formula; symmetry; method; result
HfZr5VSb2; Amm2; PBEsol; mean Hf–neighbor distance (2 nearest neighbors) 2.993 Å
ordered Hf₀.₇₅Ti₀.₂₅Zr₂N; C2/m; r2SCAN; "mean Hf–neighbor distance (2 nearest neighbors) 2.176 Å; mean Ti–neighbor distance (2 nearest neighbors) 2.075 Å"
ordered Hf₀.₅Zr₂.₅CP; Amm2; r2SCAN; mean Hf–neighbor distance (2 nearest neighbors) 2.253 Å